gaseous Ta(vinyl)F4 (name: tetrafluoro(vinyl)tantalum) was studied in ωB97M-V without VV10//ωB97X-D3(BJ), where its permanent electric dipole moment equals 2.11 D.

Within HSE06 (relaxed in HSE06) + transition-state theory with r2SCAN prefactors, O-vacancy defect in a-In-Ga-Zn-O of metal composition In:Ga:Zn = 1:3:2 (atomic) (168-atom sample no. 5) (remark: a learned potential made the glass; not checked against measurements) is found to have an Ea(D) of the defect (q = +2, 100–400 °C) of 1.65 eV and a log10 of the diffusion pre-exponential factor D0 in cm²/s, charge state +2, 100 to 400 °C of -0.5.